DFT results

r2SCAN gives a Ga atom (neighbours O at 1.82, 1.84 and 1.87 Å; H at 1.61 Å; nearest metal Ga at 3.04 Å; 1.61 Å from the defect) at an O vacancy holding two H (charge 0; as two H on metals; the missing O was bonded to 2 In and 1 Ga; nearest metals Ga at 1.8 Å, In at 2.3 Å, In at 2.4 Å, Ga at 3.2 Å and Ga at 3.4 Å) in low-density amorphous InGaZnO4 (5.24 g/cm³) (remark: not checked against measurements; a learned potential made the glass; with the core hole its sign may differ) an initial-state Ga 1s binding-energy shift (relative to its element's mean in the defect-free film) of 0.38 eV and an initial-state Ga 1s binding-energy shift (relative to the same atom without the defect) of 0.56 eV.